Computed values

Crystal	Symmetry	Case	Theory	Result
Co3Pt2Pd2Ni	P-4m2, tetragonal	In-on-Pd substitution (In_Pd), 1 of 8 replaced	r2SCAN	lattice constant a 3.845 Å; lattice constant c 7.236 Å; mean dopant-site bond length (CN = 12) 2.722 Å; relative change in volume per atom 1.257 %
LaY3Ag2	P4/mmm, tetragonal	-	r2SCAN	lattice constant a 3.626 Å; lattice constant c 12.70 Å; calculated density 6.181 g/cm^3; mean NN distance 3.204 Å; minimum distance between any two atoms 3.111 Å